| Crystal | Symmetry | System | Method | Remark | Magnetization M [Bohr magnetons per atom] |
|---|---|---|---|---|---|
| BaMn<sub>2</sub>P<sub>2</sub>O<sub>8</sub> | P-3, No. 147 | - | PBE+U | - | 0.00 |
| LiAgFeF<sub>4</sub> | Pc, No. 7 | - | PBE+U | - | 0.00 |
| Ru<sub>3</sub>Si | Fm-3m, No. 225 | - | WC | - | 0.42 |
| BaFeCO<sub>2</sub> | P4/mmm, No. 123 | - | LAK | - | 0.38 |
| HfCoSi<sub>2</sub> | Pmmm, No. 47 | on the lattice of HfTiSi2 | DFT (PBEsol) | - | 0.00 |
| EuPdSi<sub>3</sub> | Cmmm, No. 65 | - | PBE+U | - | 0.00 |
| PtNiSi | I-4m2, No. 119 | on the lattice of PtPdSi | rSCAN | - | 0.05 |
| Ca3MnIrO6 | R-3c | - | r2SCAN meta-GGA | - | 0.36 |
| MgFeO<sub>3</sub> | R-3, No. 148 | +4.5% biaxial strain in the (0001) plane, other dimensions held | DFT (PBE) | - | 0.40 |
| Co6GeSi2 | P-62m | on the lattice of Pd6GeSi2 | DFT (PBE) | - | 0.72 |
| VNBr | Cmmm, No. 65 | on the lattice of TaNBr | DFT (PBE) | - | 0.22 |
| MnCuPd<sub>2</sub> | Pmmm, No. 47 | - | DFT (PBE) | not the ground state | 1.10 |
| VPtS4 | P2/m | at 0.5 GPa | DFT (PBE) | - | 0.18 |
| SrMnO3 | P63/mmc | on the lattice of BaMnO3 | PBEsol+U | - | 0.60 |
| Fe<sub>5</sub>CuSe<sub>6</sub> | R-3, No. 148 | +0.5% biaxial strain in the (0001) plane | DFT (PBEsol) | - | 0.90 |
| Fe2Cr2O7 | C2/m | - | r2SCAN meta-GGA | - | 1.27 |